Simulation summary

| compound | symmetry | functional | remark | energy relative to the I-42d phase [meV/atom] |
|---|---|---|---|---|
| ZnSnAs2 | P-4m2 | DFT (LDA) | doubtful: it includes the strain energy of another functional's geometry | 4.25 |
| CuInSe2 | P3m1 | DFT-r2SCAN | - | 68.01 |